DFT results

Task: estimate the DFT (PBEsol) result for GeSb2Se4 [R-3m] (-0.75% biaxial strain in the (0001) plane).
Answer: strain normal to the (0001) plane 1.242 %

Q: What does DFT-LDA give for ReRu9 [P-6m2] (+1% equibiaxial strain in (0001))?
A: The strain normal to the (0001) plane is -0.524 %.